Crystal; Symmetry; System; Method; Remark; Result; measured
tetragonal Ba₂LaCo₂TaO₈; P4/mmm; neutral La-on-Ba antisite, supercell size: 28 atoms; N12-SX; -; "M_tot per cell 5 μB; maximum atom-resolved spin moment 1.827 μB"; -
orthorhombic MgGaNO; Pca2₁; (100) facet, 8.4 Å thick film; HSE06; -; surface formation energy 1.59 J/m²; -
trigonal KNaGe₂As₂; P3m1; (11-20) facet, 7.6 Å thick film; PBEsol+D3(BJ); -; EA 2.58 eV; -
trigonal Ce₂N₂Se; P-3m1; (10-11) facet, 12.1 Å thick film; PBEsol; -; EA 1.87 eV; -
tetragonal MnAu₅In; P4/mmm; -; PBEsol+DMFT; -; "largest local d moment surviving at long times in the paramagnet 3.932 μB; maximum short-time (τ = 0) d-shell moment 4.003 μB"; -
monoclinic Co₃Si₃Ge; Cm; -; PBEsol; -; mean atomic volume 12.6 Å³ per atom; -
tetragonal Ba₂GaAl₄Si₃; P-4m2; neutral Ga-on-Al antisite (site 2 of 3), relative to the pure elements, supercell of 30 atoms; PBEsol; -; ΔEf -0.15 eV; -
Cu2ZnSiS3Se; Cm; -; PET-MAD-S 1.6 (machine-learned potential); -; mean atomic volume 18.7 Å³ per atom; -
monoclinic USeO₅; P2₁/m; -; r2SCAN+D3(BJ); -; calculated lowest direct band-gap energy E_dir 2.376 eV; -
triclinic Ag₇Al; P-1; neutral H interstitial defect, Ag-rich case, periodic cell with 24 atoms; r²SCAN; -; ΔEf 0.81 eV; -
monoclinic MgAgCl₃; P2₁/m; (001) facet, 17.7 Å thick film; HSE06; -; ionisation energy 7.36 eV; -
cubic MnRh₂Ga; Fm-3m; -; LDA; -; "electronic density of states near the Fermi level (within about 0.2 eV) 0.669 states/eV per atom; average electron speed at the Fermi level 2.143 10⁵ m/s; spin polarization near the Fermi level 85.37 %; maximum atom-resolved spin moment 3.473 μB"; -
rhombohedral Sc₂GaAl₂N₅; R3m; neutral N vacancy (site 4 of 5), relative to the pure elements, supercell of 40 atoms; PET-OMat-S (machine-learned potential); -; ΔEf 4.00 eV; -
monoclinic PbSnSSe; P2₁/m; (010) facet, 8.4 Å thick film; LDA; -; calculated lowest direct band-gap energy E_dir 1.178 eV; -
rhombohedral Nb₂Mn₃Pt; R-3m; substitutional Au impurity at the Pt site, site fraction 1/4; PBEsol; -; electronic density of states near the Fermi level (within about 0.4 eV) 1.128 states/eV per atom; -
Cd4S3Te; R3m; (11-20) surface, 8.5 Å film; r²SCAN; -; ionisation energy 5.88 eV; -
Ti3MoC3; Cmcm; (001) surface, 6.4 Å film; BEEF-vdW; -; calculated E_gap 0.00 eV; -
tetragonal Pd₆CuGa; P4/mmm; neutral Cu-on-Pd antisite (site 1 of 2), relative to the pure elements, supercell of 32 atoms; PBEsol; -; ΔEf 0.03 eV; -
Cd2HgS2Se; I-4m2; As substituting for S, 1 in 10; r²SCAN; doubtful; "M_tot per cell 0.258 μB; maximum atom-resolved spin moment 0.049 μB"; -
monoclinic CrAlSe₃; P2₁/m; ultrathin sheet, 2 ML; HISS; -; magnetic moment 0.60 μB per atom; -
rhombohedral AgTlO₂; R-3m; (11-20) facet, 3.4 Å thick film; HSE06; doubtful: this k-mesh is coarse for a metal; EA 4.41 eV; -
tetragonal W₂Cr; I4/mmm; -; PBEsol; -; E_form 0.07 eV atom⁻¹; -
tetragonal Pd₉CuIn₂; P4/mmm; neutral Pd vacancy (site 1 of 4), relative to the pure elements, supercell of 24 atoms; rVV10; doubtful: it includes the strain energy of another functional's geometry; ΔEf 0.66 eV; -
PbSe; P63/mmc; (11-20) surface, 4.2 Å film; mTASK; -; EA 2.54 eV; PbSe (Fm-3m): electron affinity 4.2 eV